First-principles data

1. amorphous In-Ga-O with In:Ga = 1:1, O atom (neighbours Ga at 1.84 Å (which has 4 O), Ga at 1.86 Å (4 O), In at 2.16 Å (5 O); 3.61 Å from the defect) at an O vacancy (charge +2; the missing O was bonded to 1 In and 2 Ga; nearest metals Ga at 1.8 Å, In at 1.9 Å, Ga at 2.9 Å, Ga at 3.2 Å and In at 3.7 Å), 1 eV line broadening, absolute energy scale set by the measured peak of ZnO: LAK with a full core hole on r²SCAN geometries (remark: such values missed their lab check; a learned potential made the glass) photon energy at which the O K-edge absorption cross section first reaches 0.25 Mb 532.37 eV, intensity-weighted mean energy of the O K-edge absorption (528–548 eV) 538.76 eV, O K-edge XANES peak energy (peak 1 of 3) 534.1 eV, energy of the 2nd of 3 peaks in the O K-edge XANES 537.2 eV, O K-edge photoabsorption peak location (no. 3 of 3) 542.9 eV